DFT results

rev-vdW-DF2 predicts that the reaction Ir(hfac)(CO)2* → Ir(hfac)(CO)* + CO* on Ir(111) precovered with 6.2 CH3 per nm² (1.61 nm² cell, hfac: hexafluoroacetylacetonate) has an iridium-carbon distance in the activated complex (bond being broken) of 2.72 Å, a TS imaginary mode frequency with a frozen slab (absolute value) of 157 1/cm, a Bader charge on the adsorbate in the transition state (net) of -0.49 e and an E_ZPE(TS) − E_ZPE(IS) of -0.02 eV.